Computed values

AuMgNNi₂ in P4/mmm
functional: r2SCAN+SOC
density of states within about 0.4 eV of the Fermi energy: 0.606 states/eV per atom

Sb2Te3 in Fdd2, Cd substituting for Sb, 1 in 12
functional: r2SCAN-L
remark: doubtful: it includes the strain energy of another functional's geometry
substitutional energy: -0.57 eV

(100) DyCuOSe surface in P4/nmm, t<sub>film</sub> = 3.8 Å
functional: r²SCAN
remark: not the ground state
electron work function: 4.35 eV

(100) In<sub>5</sub>AsSb<sub>4</sub> surface in I-4, t<sub>film</sub> = 5.1 Å
functional: GAM
E<sub>vac</sub> − E<sub>VBM</sub>: 4.30 eV

HCoO<sub>2</sub> in R-3m, neutral O vacancy defect, 64 atoms per supercell
functional: r²SCAN
remark: doubtful: a label or description may not fit the structure that was computed
average outward movement of the atoms coordinating the defect site: 0.191 Å

Sr<sub>2</sub>AuCu in P2<sub>1</sub>/m
functional: HSE
remark: doubtful: it includes the strain energy of another functional's geometry
formation energy per atom: -0.40 eV atom⁻¹

(110) Heusler TaNi<sub>2</sub>Al surface, t<sub>film</sub> = 10.5 Å
functional: HSE
electron work function: 4.45 eV

ScZr<sub>4</sub>Ru<sub>5</sub> in P4/mmm
functional: PET-MAD-S 1.6 (machine-learned potential)
lowest q = 0 optical phonon frequency ν<sub>opt</sub> (minus sign if imaginary): 44.00 cm-1

(110) Mo<sub>5</sub>Pt<sub>4</sub> surface in I4/mmm, t<sub>film</sub> = 17.7 Å
functional: HISS
electron work function: 4.55 eV

hafnium(IV) telluride in P-3m1, Ta dopant on a Hf site, doped with 25% tantalum and biaxially strained by -2.4% in the (0001) plane
functional: LDA
density of states within about 0.4 eV of the Fermi energy: 0.402 states/eV per atom

Pt<sub>7</sub>NiSi<sub>8</sub> in Pm, Au dopant on a Pt site (site 7 of 7), 1 out of 14
functional: vdW-DF-C09
density of states within about 0.4 eV of the Fermi energy: 0.282 states/eV per atom

Pt2AgGa2 in P4/mbm, (100) surface, 7.4 Å film
functional: r2SCAN+SOC
electron work function: 4.91 eV

(110) MgAl<sub>2</sub>GeO<sub>6</sub> surface in C2/c, t<sub>film</sub> = 12.5 Å
functional: HSE
E<sub>vac</sub> − E<sub>VBM</sub>: 7.52 eV

Hf<sub>8</sub>Ni<sub>4</sub>As<sub>3</sub>P in Cm
functional: GGA-PBEsol
density of states within about 0.4 eV of the Fermi energy: 0.657 states/eV per atom
E<sub>mix</sub> (ref. Hf<sub>2</sub>NiP and Hf<sub>2</sub>NiAs, both P21/m): 1.901 meV per atom

(001) iridium diboride surface in Pmmn, t<sub>film</sub> = 8.0 Å
functional: GGA-PBEsol
electron work function: 4.44 eV

TaNb<sub>4</sub>Fe in C2/m
functional: PBEsol+DMFT
largest lasting magnetic moment of any d shell in the paramagnetic regime: 0.399 μB
max. d-shell μ<sub>inst</sub>: 1.880 μB
quasi-particle mass in units of the bare band mass: 1.234